1. AuTe2S (space group P-1), 197Au Mössbauer spectrum: r2SCAN+rVV10 quadrupole splitting (Au) -2.74 mm/s, field gradient Vzz (Au) -24.2 ×10²¹ V/m², field gradient's asymmetry (Au) 0.65
2. GdAuAs2 (space group #62), 197Au Mössbauer spectrum: DFT (r2SCAN) quadrupole splitting (Au) 1.30 mm/s, field gradient Vzz (Au) 12.2 ×10²¹ V/m², field gradient's asymmetry (Au) 0.17
3. Ba2Pd2Au (space group Immm), 197Au Mössbauer spectrum: DFT (r2SCAN) quadrupole splitting (Au) -3.97 mm/s, field gradient Vzz (Au) -35.6 ×10²¹ V/m², field gradient's asymmetry (Au) 0.57
4. CuFeIrS4 (space group #74), 193Ir Mössbauer spectrum: DFT (r2SCAN) quadrupole splitting (Ir) -1.63 mm/s, field gradient Vzz (Ir) -10.5 ×10²¹ V/m², field gradient's asymmetry (Ir) 0.17
5. NaSr2IrO6 (space group P21/c), 193Ir Mössbauer spectrum: DFT (r2SCAN) quadrupole splitting (Ir) -2.98 mm/s, field gradient Vzz (Ir) -19.2 ×10²¹ V/m², field gradient's asymmetry (Ir) 0.16
6. Sc3Au4Si4 (space group Immm), 197Au Mössbauer spectrum: DFT (r2SCAN) quadrupole splitting (Au) -1.06 mm/s, field gradient Vzz (Au) -9.88 ×10²¹ V/m², field gradient's asymmetry (Au) 0.31
7. Ag2AuGa (space group #123), 197Au Mössbauer spectrum: DFT (r2SCAN) quadrupole splitting (Au) -1.13 mm/s, field gradient Vzz (Au) -10.6 ×10²¹ V/m², field gradient's asymmetry (Au) 0.00
8. Ru4AuAl5 (space group #123), 197Au Mössbauer spectrum: DFT (r2SCAN) quadrupole splitting (Au) -2.35 mm/s, field gradient Vzz (Au) -22.2 ×10²¹ V/m², field gradient's asymmetry (Au) 0.00
9. Sc4AuAl3 (space group #123), 197Au Mössbauer spectrum: DFT (r2SCAN) quadrupole splitting (Au) -0.54 mm/s, field gradient Vzz (Au) -5.10 ×10²¹ V/m², field gradient's asymmetry (Au) 0.00
10. MnAu (space group #123), 197Au Mössbauer spectrum: DFT (r2SCAN) quadrupole splitting (Au) -0.60 mm/s, field gradient Vzz (Au) -5.70 ×10²¹ V/m², field gradient's asymmetry (Au) 0.00
11. Hf2CoIr (space group #225), 193Ir Mössbauer spectrum: DFT (r2SCAN) quadrupole splitting (Ir) -0.25 mm/s, field gradient Vzz (Ir) -1.64 ×10²¹ V/m², field gradient's asymmetry (Ir) 0.00
12. Hf3IrSi3 (space group #12), 193Ir Mössbauer spectrum: DFT (r2SCAN) quadrupole splitting (Ir) 2.30 mm/s, field gradient Vzz (Ir) 13.7 ×10²¹ V/m², field gradient's asymmetry (Ir) 0.72
13. CaYAuSe3 (space group #63), 197Au Mössbauer spectrum: DFT (r2SCAN) quadrupole splitting (Au) 1.39 mm/s, field gradient Vzz (Au) 12.1 ×10²¹ V/m², field gradient's asymmetry (Au) 0.69
14. LaIr (space group #62), 193Ir Mössbauer spectrum: DFT (r2SCAN) quadrupole splitting (Ir) 2.85 mm/s, field gradient Vzz (Ir) 18.5 ×10²¹ V/m², field gradient's asymmetry (Ir) 0.09
15. Ir2PdAl3 (space group #123), 193Ir Mössbauer spectrum: DFT (r2SCAN) quadrupole splitting (Ir) 1.55 mm/s, field gradient Vzz (Ir) 10.0 ×10²¹ V/m², field gradient's asymmetry (Ir) 0.00
16. BiAuSnTe3 (space group #11), 197Au Mössbauer spectrum: r2SCAN+rVV10 quadrupole splitting (Au) -1.06 mm/s, field gradient Vzz (Au) -9.29 ×10²¹ V/m², field gradient's asymmetry (Au) 0.69
17. MgAuF6 (space group C2/c), 197Au Mössbauer spectrum: DFT (r2SCAN) quadrupole splitting (Au) -3.14 mm/s, field gradient Vzz (Au) -29.6 ×10²¹ V/m², field gradient's asymmetry (Au) 0.03
18. AuAl (space group Pnma), 197Au Mössbauer spectrum: DFT (r2SCAN) quadrupole splitting (Au) -1.63 mm/s, field gradient Vzz (Au) -15.2 ×10²¹ V/m², field gradient's asymmetry (Au) 0.28
19. K4Au2SbP (space group #38), 197Au Mössbauer spectrum: r2SCAN+rVV10 quadrupole splitting (Au) -5.58 mm/s, field gradient Vzz (Au) -52.6 ×10²¹ V/m², field gradient's asymmetry (Au) 0.07
20. RbNaAuAs (space group #11), 197Au Mössbauer spectrum: r2SCAN+rVV10 quadrupole splitting (Au) -5.29 mm/s, field gradient Vzz (Au) -48.0 ×10²¹ V/m², field gradient's asymmetry (Au) 0.49
21. MgIr2Sn (space group #123), 193Ir Mössbauer spectrum: DFT (r2SCAN) quadrupole splitting (Ir) 2.85 mm/s, field gradient Vzz (Ir) 17.6 ×10²¹ V/m², field gradient's asymmetry (Ir) 0.54
22. Sc2IrAuGa4 (space group #38), 197Au Mössbauer spectrum: DFT (r2SCAN) quadrupole splitting (Au) 1.80 mm/s, field gradient Vzz (Au) 16.6 ×10²¹ V/m², field gradient's asymmetry (Au) 0.38
23. CrPd6Au2 (space group P42/mnm), 197Au Mössbauer spectrum: DFT (r2SCAN) quadrupole splitting (Au) -0.56 mm/s, field gradient Vzz (Au) -5.24 ×10²¹ V/m², field gradient's asymmetry (Au) 0.26
24. Zr2PtAuAl2 (space group #187), 197Au Mössbauer spectrum: DFT (r2SCAN) quadrupole splitting (Au) 2.17 mm/s, field gradient Vzz (Au) 20.5 ×10²¹ V/m², field gradient's asymmetry (Au) 0.00